[CCSD(T)//ωB97X-D3(BJ)] the gas-phase dissociative ionization e⁻ + Mo(acac) → Mo + acac⁺ (rearranged) + 2 e⁻, acac: acetylacetonato (remark: not checked against measurements; a ground state's spin is unsure): thermochemical threshold energy at 0 K = 11.51 eV
[PBE0-D3(BJ)//ωB97X-D3(BJ)] gas-phase ion-pair formation e⁻ + MnCp(CO)(OH2) → Mn(CO)(OH2)⁺ + Cp⁻ + e⁻ (remark: not checked against measurements; a ground state's spin is unsure): thermochemical threshold energy at 0 K = 7.15 eV
[CCSD(T)//ωB97X-D3(BJ)] gas-phase dissociative electron attachment e⁻ + SiCpMe3 → SiCpMe2⁻ + CH3 (remark: not checked against measurements): thermochemical threshold energy at 0 K = 2.62 eV
[r2SCAN-D4//ωB97X-D3(BJ)] gas-phase dissociative electron attachment e⁻ + Ti(tBu)(OMe)3 → Ti(tBu)(OMe)2 + OCH3⁻ (remark: not checked against measurements): thermochemical threshold energy at 0 K = 3.09 eV
[ωB97M-V//ωB97X-D3(BJ)] OAc-loss channel giving rearranged [Fe(OAc)2]⁻ in gas-phase DEA to Fe(OAc)3 (remark: not checked against measurements): thermochemical threshold energy at 0 K = 1.95 eV
[CCSD(T)//ωB97X-D3(BJ)] gas-phase dissociative ionization e⁻ + AlMe2(NC4H8) → AlMe(NC4H8) + CH3⁺ + 2 e⁻, ligand: pyrrolidino (remark: not checked against measurements): thermochemical threshold energy at 0 K = 13.38 eV
[CCSD(T)//ωB97X-D3(BJ)] electron-impact dissociative attachment of TaClBr4 gas forming TaClBr3 and Br⁻ (remark: not checked against measurements): thermochemical threshold energy at 0 K = -0.44 eV
[CCSD(T)//ωB97X-D3(BJ)] the gas-phase ion-pair formation e⁻ + Ir(allyl)(CO)2 → Ir(CO)2⁻ + allyl⁺ + e⁻ (remark: not checked against measurements): thermochemical threshold energy at 0 K = 9.47 eV